When an adatom of H on free-standing monolayer phosphorene is calculated with rev-vdW-DF2 (remark: not checked against measurements), the binding energy of the free neutral atom to the sheet (positive if bound) is 1.53 eV. We ran r²SCAN+rVV10 on the K adatom defect in free-standing monolayer h-BN (remark: not checked against measurements) and found that its binding energy of the free neutral atom to the sheet (positive if bound) is 0.18 eV. We ran HSE on Cr adatom on a freestanding 2H-WS$_2$ monolayer (remark: not checked against measurements) and found that its binding energy of the free neutral atom to the sheet (positive if bound) is 0.48 eV. When interstitial lithium within the layer of free-standing single-layer 2H-MoTe$_2$ is calculated with rev-vdW-DF2 (remark: the same atoms are lower as another defect; not checked against measurements), the binding energy of the free neutral atom to the sheet (positive if bound) is 0.09 eV. When an adatom of Si on free-standing monolayer 2H-WSe2 is calculated with HSE (remark: not checked against measurements), the binding energy of the free neutral atom to the sheet (positive if bound) is 0.89 eV. We ran rev-vdW-DF2 on an adatom of H on free-standing monolayer MoS2 (2H) under 2% biaxial tension (remark: not checked against measurements) and found that its binding energy of the free neutral atom to the sheet (positive if bound) is 0.87 eV. We ran r²SCAN+rVV10 on an adatom of O on free-standing monolayer PdS2 (pentagonal) (remark: not checked against measurements) and found that its binding energy of the free neutral atom to the sheet (positive if bound) is 3.90 eV. We ran HSE on interstitial Ni inside the layer in free-standing monolayer 2H-MoSe2 (remark: the same atoms are lower as another defect; not checked against measurements) and found that its binding energy of the free neutral atom to the sheet (positive if bound) is 0.96 eV. We ran rev-vdW-DF2 on adsorbed Ni atom (Ni_ad) on free-standing monolayer 1T-ZrS$_2$ (remark: not checked against measurements) and found that its binding energy of the free neutral atom to the sheet (positive if bound) is 4.72 eV. We ran HSE on adsorbed F atom (F_ad) on free-standing monolayer 1T-PtS$_2$ (remark: not checked against measurements) and found that its binding energy of the free neutral atom to the sheet (positive if bound) is 1.50 eV. We ran HSE on free-standing 1T-HfS$_2$ monolayer with an S interstitial inside the layer (remark: the same atoms are lower as another defect; depends on the cell's size; not checked against measurements) and found that its binding energy of the free neutral atom to the sheet (positive if bound) is -0.88 eV. When adsorbed F atom (F_ad) on free-standing monolayer 1T-ZrSe$_2$ is calculated with HSE (remark: depends on the cell's size; not checked against measurements), the binding energy of the free neutral atom to the sheet (positive if bound) is 2.69 eV. When an adatom of O on free-standing monolayer ZrNCl (β) is calculated with HSE (remark: the same atoms are lower as another defect; not checked against measurements), the binding energy of the free neutral atom to the sheet (positive if bound) is 1.19 eV. When adsorbed Ni atom (Ni_ad) on free-standing monolayer 1T-HfSe$_2$ is calculated with r²SCAN+rVV10 (remark: not checked against measurements), the binding energy of the free neutral atom to the sheet (positive if bound) is 4.01 eV. We ran rev-vdW-DF2 on interstitial Sn inside the layer in free-standing monolayer 1T-SnS2 (remark: the same atoms are lower as another defect; not checked against measurements) and found that its binding energy of the free neutral atom to the sheet (positive if bound) is 1.72 eV. We ran HSE on Te_ad on free-standing ML GaTe (remark: not checked against measurements) and found that its binding energy of the free neutral atom to the sheet (positive if bound) is 0.89 eV.